DFT results

We ran WC on Li6YLuAs4 (C2/m) and found that its E_mix (ref. Li3YAs2 and Li3LuAs2, both P-3m1) is 0.852 meV/atom.